First-principles data

compound	symmetry	method	remark	result
monoclinic Ce3 S6 Sr1	P21/m	r²SCAN+rVV10	-	magnetization M 0.20 μB per atom
hexagonal Hf3 Ni1 Sb2 Ti3	P-62m	r²SCAN	-	density of electronic states at εF 0.67 per eV per atom
monoclinic Ge1 K2 Np1 Te4	P2/m	r²SCAN+rVV10	-	energy separation to the next valence band of the same spin 0.02 eV
orthorhombic chromium monoboride	Pnma	r²SCAN	-	chromium 3d occupation number per atom 5.1; centroid of the occupied Cr 3d PDOS (EF = 0) -2.77 eV; boron 2p occupation number per atom 2.6; centroid of the occupied B 2p PDOS (EF = 0) -5.16 eV
tetragonal Ba1 Bi1 Ge1 Ir1	P4/nmm	r²SCAN+rVV10	-	bare conduction-electron plasma energy Ep 5.34 eV; minimum Drude plasma frequency over polarization directions 0.67 eV; lowest-energy plasmon 11.67 eV; quasi-static Q_LSPR (−ε1/ε2) at 633 nm 0.37; solar energy absorption of an opaque layer 44 %; visible light transmittance of a 10 nm film 38 %
cubic Au2 La1 Sn1	Fm-3m	r²SCAN	-	volume 23.6 Å3/atom
monoclinic Pb2 S6 Tl2 U1	C2/m	r²SCAN+rVV10	-	energy above the convex hull 47 meV/atom; cohesive energy per atom 4.08 eV per atom; density ρ 6.55 g/cc; formation energy with SOC -0.810 eV per atom
Mo4Zn5	I4/mmm	r²SCAN	-	molybdenum 4d occupation number per atom 5.6; centroid of the occupied Mo 4d PDOS (EF = 0) -2.65 eV; zinc 3d occupation number per atom 9.9; centroid of the occupied Zn 3d PDOS (EF = 0) -7.68 eV
La6In2Ge	P-62m	r²SCAN	-	local magnetic moment on In -0.12 μ_B; local magnetic moment on Ge -0.06 μ_B
C5H18Cl3N5O3RuS	P21	r²SCAN+rVV10	-	magnitude of CQ(S) 16.6 MHz; highest S NQR frequency 8.32 MHz
LaYRh2	Amm2	r²SCAN	-	reflectivity at 450 nm 55 %; reflectivity at 550 nm 58 %; reflectivity at 633 nm 59 %; reflectivity at 650 nm 59 %
orthorhombic Nb1 S2 V1	Pnma	r²SCAN	-	Fermi-level DOS projected onto Nb 4d orbitals (per eV per Nb atom) 0.40; Fermi-level DOS projected onto V 3d orbitals (per eV per V atom) 0.35; Fermi-level DOS projected onto S 3p orbitals (per eV per S atom) 0.024
orthorhombic Hf1 Pd3 Pt4	Immm	r²SCAN	-	stiffness coefficient c44 96.1 GPa; stiffness coefficient c55 106 GPa; stiffness coefficient c66 121 GPa
tetragonal Re4 Si2 Y1	P42/mnm	r²SCAN	-	bare conduction-electron plasma energy Ep 3.75 eV; minimum Drude plasma frequency over polarization directions 3.11 eV; lowest-energy plasmon 22.28 eV; solar energy absorption of an opaque layer 48 %; visible light transmittance of a 10 nm film 21 %; spectral width of the hyperbolic regime 0.00 eV
tetragonal Au1 Ca4 Sn3	P4/mmm	r²SCAN	-	Fermi-level DOS including spin-orbit effects 0.38 per eV per atom
monoclinic Ba2 O8 Rh3	C2/m	r²SCAN	-	distance between the nearest rhodium and oxygen atoms 1.97 Å; distance between the nearest barium and oxygen atoms 2.53 Å
Sr2Rh2Ge	Fdd2	r²SCAN	-	optical absorption per unit volume of a small spherical particle in water between 400 and 700 nm 19 μm²/μm³; optical absorption per unit volume of a small spherical particle in water between 700 and 1350 nm 6.5 μm²/μm³
hexagonal Pr1 Sn1 Zn1	P63/mmc	r²SCAN	metallic, and in good metals electrons carry most of the heat	Pugh ratio (K/G) 1.42; longitudinal elastic wave velocity (vl) 4.25 km s⁻¹; transverse wave speed cT 2.56 km s⁻¹; vm 2.83 km s⁻¹; ΘD 287 K; theoretical minimum κL 0.61 W/(m·K)
monoclinic O9 Ru3 Sr1	P21/m	r²SCAN	-	density of electronic states at εF 0.38 per eV per atom
triclinic C11H11N3O	P-1	r²SCAN+rVV10 shifted to the HSE06 gap	-	refractive index (589 nm, 41° from c) 1.63; refractive index (589 nm, 49° from c) 1.83; refractive index for 589 nm light polarised at an angle of 15° to the a-axis 1.92
trigonal In2 N2 Ti3 V1	P3m1	r²SCAN	-	titanium 3d occupation number per atom 2.7; centroid of the occupied Ti 3d PDOS (EF = 0) -2.54 eV; vanadium 3d occupation number per atom 3.7; centroid of the occupied V 3d PDOS (EF = 0) -2.27 eV; indium 5s occupation number per atom 1.1; centroid of the occupied In 5s PDOS (EF = 0) -6.07 eV
TiPd3Be2	P4/mmm	r²SCAN	-	magnetization M 0.00 μB per atom
Sr4Au2O	I4/mmm	r²SCAN	-	imaginary dielectric function ε2 (interband only) at 0.5 eV 37; imaginary dielectric function ε2 (interband only) at 0.75 eV 23; imaginary dielectric function ε2 (interband only) at 1 eV 21; imaginary dielectric function ε2 (interband only) at 1.25 eV 25; imaginary dielectric function ε2 (interband only) at 1.5 eV 12; imaginary dielectric function ε2 (interband only) at 2 eV 4.7
SrPt3Sn2	P6/mmm	r²SCAN	-	ωp 5.04 eV; square root of the mean-square Fermi velocity 4.87 ×10⁵ m/s; ρλ 12.1 ×10⁻¹⁶ Ω m²; min. plasma freq. 3.77 eV; highest plasma frequency ωp in any direction 6.91 eV; resistivity × MFP along the best axis 7.32 ×10⁻¹⁶ Ω m²
tetragonal Ba1 In1 Ru1 Zn2	P4/mmm	r²SCAN	-	mean Bader effective charge QB of Ba 1.28 e; mean Bader effective charge QB of Ru -0.97 e; mean Bader effective charge QB of Zn -0.11 e; mean Bader effective charge QB of In -0.10 e
tetragonal Ba2 N1 Rh1	P4/mmm	r²SCAN+rVV10	metallic, and in good metals electrons carry most of the heat	Pugh ratio (K/G) 2.30; longitudinal elastic wave velocity (vl) 4.01 km s⁻¹; transverse wave speed cT 2.11 km s⁻¹; vm 2.35 km s⁻¹; ΘD 225 K; theoretical minimum κL 0.47 W/(m·K)
CaPdSeO6	P312	r²SCAN shifted to the HSE06 gap	-	long-wavelength refractive index 2.20; ε∞ 4.83; refractive index n (λ = 589 nm) 2.30; optical birefringence (λ → ∞) 0.278; birefringence at 589 nm 0.339; Abbe number (νd) 15
Ni7GaSb2As2	I4/mmm	r²SCAN	-	⟨V_Bader⟩(Ni) 12.2 Å³; ⟨V_Bader⟩(Ga) 11.2 Å³; ⟨V_Bader⟩(Sb) 22.2 Å³; ⟨V_Bader⟩(As) 20.2 Å³
CeYP2	R-3m	r²SCAN	-	imaginary dielectric function ε2 (interband only) at 3 eV 9.6; imaginary dielectric function ε2 (interband only) at 5 eV 8.3
tetragonal Cr1 Fe8	I4/mmm	r²SCAN	-	imaginary dielectric function ε2 (interband only) at 3 eV 16; imaginary dielectric function ε2 (interband only) at 5 eV 6.6
Ba2ScGaTe5	Cmc21	r²SCAN+rVV10	-	volume 34.2 Å3/atom
monoclinic C4H12O3P2	C2/c	r²SCAN+rVV10	-	compression modulus 12 GPa